Computed values

Calculations on Rh(CH2CHCH2)3 adsorbed on Rh(111) already carrying 3.8 N adatoms per square nanometre (1.57 nm² cell) with r2SCAN+rVV10//rev-vdW-DF2 (remark: the same calculation in rev-vdW-DF2 missed its lab check on clean surfaces; it may split as it lands; the slab's lower magnetic state isn't used; it binds differently on the clean surface) yield a coverage-induced change in adsorption energy from the clean surface (positive if weaker) of 0.42 eV. Calculations on the CH3CH2I adsorbate on Ir(111) precovered with ethylcyclopentadienyl at an areal density of 1.9 nm⁻² (1.61 nm² cell) with optB88-vdW//rev-vdW-DF2 (remark: the same calculation in rev-vdW-DF2 missed its lab check on clean surfaces; the clean surface's cell may differ in width) yield a coverage-induced change in adsorption energy from the clean surface (positive if weaker) of 0.11 eV. With r2SCAN+rVV10//rev-vdW-DF2, we obtain for AlH(CH3)2 on Al/Rh-terminated RhAl(110) with 3.0 preadsorbed PF3 per nm² (1.01 nm² cell) (remark: the same calculation in rev-vdW-DF2 missed its lab check on clean surfaces; a bond is so stretched that an adsorbate may be little more than its pieces) a coverage-induced change in adsorption energy from the clean surface (positive if weaker) of 0.19 eV. With r2SCAN+rVV10//rev-vdW-DF2, we obtain for CH2OH adsorbed on Mo(110) precovered with 2.3 (EtCp) per nm² (1.75 nm² cell) (remark: the same calculation in rev-vdW-DF2 missed its lab check on clean surfaces; the clean surface's cell may differ in width) a coverage-induced change in adsorption energy from the clean surface (positive if weaker) of 0.29 eV. Calculations on Co(acac)2 adsorbed on Co/Si-terminated CoSi(100) precovered with 5.1 CH3 per nm² (1.56 nm² cell, acac: acetylacetonate) with RPBE//rev-vdW-DF2 (remark: the same calculation in rev-vdW-DF2 missed its lab check on clean surfaces; it binds differently on the clean surface) yield a coverage-induced change in adsorption energy from the clean surface (positive if weaker) of 0.55 eV. Calculations on Si2Cl6 adsorbed on Si-terminated CoSi2(111) precovered with 0.7 iPr-dad per nm² (1.49 nm² cell, iPr-dad: 1,4-diisopropyl-1,4-diazabutadiene) with optB88-vdW//rev-vdW-DF2 (remark: the same calculation in rev-vdW-DF2 missed its lab check on clean surfaces; the clean surface's cell may differ in width) yield a coverage-induced change in adsorption energy from the clean surface (positive if weaker) of -0.26 eV. Calculations on OOH adsorbed on Ru(0001) already carrying 11.8 O adatoms per square nanometre (1.02 nm² cell) with optB88-vdW//rev-vdW-DF2 (remark: the same calculation in rev-vdW-DF2 missed its lab check on clean surfaces; an adsorbed state may be short-lived; a bond is so stretched that an adsorbate may be little more than its pieces; includes a transfer of charge that depends on the cell, and is probably overstated) yield a coverage-induced change in adsorption energy from the clean surface (positive if weaker) of 0.78 eV. With rev-vdW-DF2, we obtain for SiH3N(CH3)2* on CsCl-structured RuSi(110), Ru/Si-terminated, precovered with 7.2 Cl nm⁻² (0.97 nm² cell) (remark: this method missed its lab check on clean surfaces; the surface itself rearranges; the layer rearranges into a higher form than its reference, and a lower one may exist; it may split as it lands) a coverage-induced change in adsorption energy from the clean surface (positive if weaker) of 0.82 eV. With rev-vdW-DF2, we obtain for SiHI2/NiSi(111) (Ni/Si termination, acac precoverage 1.9 × 10¹⁴ cm⁻²) (1.54 nm² cell, acac: acetylacetonate) (remark: this method missed its lab check on clean surfaces; an adsorbed state may be short-lived; the clean surface's cell may differ in width) a coverage-induced change in adsorption energy from the clean surface (positive if weaker) of 0.29 eV. Calculations on Si2Cl6 adsorbed on Si-terminated Mo3Si(110) precovered with 3.0 CO per nm² (1.35 nm² cell) with r2SCAN+rVV10//rev-vdW-DF2 (remark: the same calculation in rev-vdW-DF2 missed its lab check on clean surfaces; it binds differently on the clean surface) yield a coverage-induced change in adsorption energy from the clean surface (positive if weaker) of 0.00 eV.